| compound | case | theory | remark | trap charge state in equilibrium with EF at Ev of 4H-SiC [e] | thermodynamically stable charge state with the Fermi level at the 4H-SiC CBM [e] |
|---|---|---|---|---|---|
| O vacancy near the interface of SiO2 on the ±c polar faces of 4H-SiC | 2.6 Å into a-SiO2 from interface 1, SiO2/4H-SiC(0001) (Si face), 2 Si neighbors | HISS | one site in one model; shallow levels aren't counted | 2 | 0.00 |